A random distribution of In on the Mo sublattice of Mo (molybdenum) (#229) (3.0 per 100 lattice sites) was studied in GGA-PBEsol, where its Fermi-level DOS per atom equals 0.57 states/(eV atom).